Simulation summary

When hexafluorobutadiene adsorbed on bare rutile TiO2(110) (non-dissociative adsorption, θ = 0.87 nm⁻²) is calculated with r2SCAN+rVV10 (remark: the gap nearly closes, so it's sensitive to the cell and method), the deformation energy of the surface is 5.04 eV, the deformation energy of the adsorbate is 3.21 eV, the interaction energy of the deformed adsorbate and surface is -9.84 eV and the nonlocal dispersion term of the adsorption energy is -0.58 eV.

We ran r2SCAN+rVV10 on O3 adsorbate on a fluorinated m-ZrO2(-111) slab, 18.0 F atoms/nm² (non-dissociative adsorption, θ = 0.75 nm⁻²) (remark: the surface is metastable, as it has a lower form) and found that its deformation energy of the surface is 0.14 eV, its deformation energy of the adsorbate is 0.01 eV, its interaction energy of the deformed adsorbate and surface is -0.67 eV, its nonlocal dispersion term of the adsorption energy is -0.22 eV, its zero-point energy change on adsorption is 0.05 eV and its highest harmonic wavenumber of the adsorbate is 1264 cm-1.

When Al2Cl6 adsorbed on the α-cristobalite SiO2 (101) surface (4.9 single silanols nm⁻²) (non-dissociative adsorption, θ = 0.61 nm⁻²) is calculated with r2SCAN+rVV10 (remark: partly dissociated, with a bond stretched by over 18%; at best metastable, as a reacted form is lower in r2SCAN+rVV10), the deformation energy of the surface is 0.71 eV, the deformation energy of the adsorbate is 1.58 eV, the interaction energy of the deformed adsorbate and surface is -3.66 eV and the nonlocal dispersion term of the adsorption energy is -0.43 eV.

We ran r2SCAN+rVV10 on MeNH2 adsorbed on hydroxylated α-Al2O3(0001), with 15.3 bridging OH per nm² (coverage 0.73 per nm², intact) and found that its deformation energy of the surface is 0.05 eV, its deformation energy of the adsorbate is 0.01 eV, its interaction energy of the deformed adsorbate and surface is -0.63 eV and its nonlocal dispersion term of the adsorption energy is -0.16 eV.